Computed values

With DFT-r2SCAN, we obtain for glide on (10-10) with slip vector 1/3[-12-10] in hexagonal GaN (#186) (between atomic planes 0.92 Å apart, between its closer planes) (remark: not checked against measurements) an unstable SFE with out-of-plane relaxation only of 3103 mJ/m², a position of the unstable stacking fault as a fraction of the slip vector (normal relaxation only) of 0.5 and a peak restoring shear stress from the GSFE curve, normal-only relaxation of 43.97 GPa.
With PBEsol + Landauer transport, we obtain for the B-doped (10-11)[1-210] symmetric tilt grain boundary in hcp Ru (interstitial, 2.53 solute atoms per nm²) (remark: the same calculation in r2SCAN missed its lab check on pure metals' clean boundaries; may not be converged) a solute-induced increase in specific grain boundary resistance of 0.172 fΩ m², an area-normalized resistance of 0.456 fΩ m², an electron reflection coefficient R (mean) of 42.4 % and a ballistic Landauer conductance per unit area of 0.9301 ×10¹⁵ S/m².
With transition-state theory on ωB97M-V//r2SCAN+rVV10, we obtain for the reaction N-H* + Hf(MeCp)2Me2 → N-Hf(MeCp)Me2* + MeCpH (Hf(MeCp)2Me2 = dimethylbis(methylcyclopentadienyl)hafnium) on a-Si3N4 with an areal density of 4.3 per nm² for NH2 and 4.3 per nm² for NH (2.33 nm² cell, gas at 10 Pa) (remark: r2SCAN+rVV10 missed its lab check on sticking probabilities; its edge-sharing tetrahedra may be unusually reactive; one patch of a glass that a learned potential made; the slab has a lower form; with estimated vibrations) a common logarithm of the forward reaction rate coefficient (per second, from the adsorbed state) at 250 °C of -7.8.
Calculations on the gas-phase dissociative ionization e⁻ + GaMe(OMe) → Ga(OMe) + CH3⁺ + 2 e⁻ with B2GP-PLYP-D3(BJ)//ωB97X-D3(BJ) (remark: not checked against measurements) yield a reaction threshold energy from thermochemistry at 0 K of 10.64 eV.
Calculations on Si substituting for Mo at the coincidence interface of tetragonal MoSi2(110) with Si-terminated 3C-SiC(111) (one antisite atom per 0.71 nm², matched at 4:9 surface cells, rotated by 0.1°, SiC strained by -2% and -2.3%) with DFT-PBEsol (remark: not checked against measurements; an idealized interface, with no sites tried inside the SiC) yield an E_seg at the most stable segregation site, relative to a substitutional site in bulk MoSi2 (negative if bound) of -3.27 eV.
Calculations on the reaction SiClN(C(CH3)(NCH3))(CH3)* → SiN(C(CH3)(NCH3))(CH3)* + Cl* on Ni-terminated δ-Ni2Si(100) (axes b < a < c) with harmonic transition-state theory on optB88-vdW//rev-vdW-DF2 (remark: the same calculation in rev-vdW-DF2 missed its lab check on barriers; the surface itself rearranges) yield a decadic logarithm of the forward rate coefficient in s⁻¹ at 200 °C of 9.8, a decadic logarithm of the forward rate coefficient in s⁻¹ at 300 °C of 10.3, a decadic logarithm of the forward rate coefficient in s⁻¹ at 400 °C of 10.6 and a base-10 logarithm of the per-site reverse rate constant in s⁻¹ at 300 °C and unit coverages of 9.7.
With r2SCAN on r2SCAN+rVV10 geometries, we obtain for 2H-MoS2 (P63/mmc) with a substitutional Nb_Mo density of 7.7×10²⁰ cm⁻³ (4.17% of the Mo sublattice) (bulk layered crystal, periodic array of neutral dopants, at the undoped r2SCAN+rVV10 lattice, no spin-orbit coupling) (remark: not checked against measurements) a calculated undoped host band gap of 1.030 eV.
With r2SCAN+rVV10, we obtain for polar orthorhombic (Pca21) ZrO2 with Er on 6.25% of the cation sites and compensating vacancies on 1.56% of the O sites ((111) film at -2% biaxial strain, one quasi-random Zr30Er2O63 cell, single domain, axis 1 the long one and 3 along the polarization as counted from fluorite) (remark: not checked against measurements) a piezoelectric stress constant e33 of -2.04 C/m2, a piezoelectric stress constant e31 of -0.78 C/m2, a piezoelectric stress constant e32 of -1.99 C/m2, a piezoelectric stress constant e15 of -0.07 C/m2 and a piezoelectric stress constant e24 of 0.78 C/m2.